Computed values

When Ta3CN2 in Amm2 (+1% biaxial strain in the (010) plane) is calculated with PET-OMAD-S (machine-learned potential), the ΔE vs. the undeformed cell is 3.866 meV per atom and the ⟨σ∥⟩ (tension positive) is 5.405 GPa.
We ran WC on TiMoN in P3m1 and found that its calculated band gap Eg is 0.00 eV.
We ran PBE+U on Na2Fe2Ge2O7 in Ama2 and found that its ΔHf is -1.96 eV/atom.
When LaLuTaNbO8 in P2 (+1% biaxial strain in the (010) plane) is calculated with r²SCAN, the unit cell dimension a is 5.230 angstrom, the b lattice parameter is 5.521 angstrom, the c-axis lattice parameter is 5.425 angstrom, the volumetric mass density is 7.630 g cm⁻³, the mean nearest-neighbour (NN) spacing is 1.992 angstrom and the minimum first-shell distance around Nb is 1.864 angstrom.
We ran PBE on ordered Mg0.5Zn0.5O in Pmc21 and found that its volumetric mass density is 4.116 g cm⁻³ and its mean nearest-neighbour (NN) spacing is 1.988 angstrom.
When Fe7Co5Ni2 in P2/m is calculated with PBEsol, the magnetic moment is 2.05 Bohr magnetons per atom.
When NbMnFe4 in P-6m2 (+3% biaxial strain in the (0001) plane) is calculated with PBE, the strain perpendicular to the (0001) plane is -1.571 %.
We ran PBEsol on CoAuCu2Sn4 in P3m1 (-3% uniaxial strain along [11-20], other dimensions held) and found that its density of electronic states g(E) within roughly 0.2 eV on either side of the Fermi level is 0.376 states/eV per atom, its ΔE vs. the undeformed cell is 8.137 meV per atom and its uniaxial stress (tension positive) is -5.021 GPa.
We ran LDA on FeCr2Se4 in C2/m and found that its density of electronic states g(E) within roughly 0.2 eV on either side of the Fermi level is 0.850 states/eV per atom.
We ran LDA on ZrTaTi2Si4 in Pmmm and found that its density of electronic states g(E) within roughly 0.2 eV on either side of the Fermi level is 0.522 states/eV per atom.
When Mg5ZnO6 in P31m (at 10 GPa) is calculated with PET-OMAD-S (machine-learned potential), the volume is 10.4 Å³/atom.
When ordered NiGe0.5Si0.5 in Pmm2 (+2.4% uniaxial strain along [001], other dimensions held) is calculated with PBEsol, the calculated band gap Eg is 0.00 eV.
When Zr2AlC MAX phase is calculated with PET-OMat-S (machine-learned potential), the ΔHf is -0.70 eV/atom.
We ran PBE on TiSnS4 in Imma (+1% uniaxial strain along [001]) and found that its unit cell dimension a is 6.967 angstrom, its b lattice parameter is 7.408 angstrom, its c-axis lattice parameter is 10.49 angstrom, its volumetric mass density is 3.618 g cm⁻³, its mean nearest-neighbour (NN) spacing is 2.483 angstrom and its minimum first-shell distance around Sn is 2.570 angstrom.
When ordered Mg2Sn0.5Si0.5O4 in C2/m is calculated with HSE06@PBE, the calculated lowest direct band-gap energy E_dir is 4.673 eV.
When ScTaO4 in Cmmm is calculated with MACE-MPA-0 (machine-learned potential) (remark: without LO-TO splitting), the highest phonon wavenumber at q = 0 (without LO–TO splitting) is 774 cm⁻¹.
When TaWCr2P4 in Amm2 is calculated with SCAN, the volume is 13.5 Å³/atom.
We ran LDA on ordered Sc0.5In0.5N in C2/m and found that its minimum first-shell distance around N is 2.193 angstrom and its maximum first-shell bond length around nitrogen is 2.312 angstrom.
When HfZrNb2Se8 in P2/m is calculated with MACE-MPA-0 (machine-learned potential), the lowest zone-center optical phonon frequency (negative if imaginary) is 36.92 cm⁻¹.
When CoZnO3 in R-3 (-1% uniaxial strain along [0001]) is calculated with PBEsol, the unit cell dimension a is 4.898 angstrom, the c-axis lattice parameter is 13.38 angstrom, the volumetric mass density is 6.177 g cm⁻³, the mean nearest-neighbour (NN) spacing is 1.877 angstrom, the minimum first-shell distance around O is 1.855 angstrom and the maximum first-shell bond length around oxygen is 1.964 angstrom.
We ran PBE on Nb4CN3 in Pm-3m and found that its bulk elastic modulus is 308 GPa.
In experiments on unstrained LiTaO3 (R3c), the smallest direct gap is 4.9 eV (298 K). When ferroelectric LiTaO3 in R3c (+2.4% biaxial strain in the (0001) plane, other dimensions held) is calculated with PBEsol0, the calculated lowest direct band-gap energy E_dir is 5.923 eV.
When HgCd2S2Se in Imm2 is calculated with PW91, the hole effective mass (harmonic mean over directions) is 0.117 m₀.
Experimentally, BN (phase not stated) has a formation enthalpy of -1.318 eV/atom (298 K). We ran LDA on BN in P-6m2 and found that its ΔHf is 0.93 eV/atom.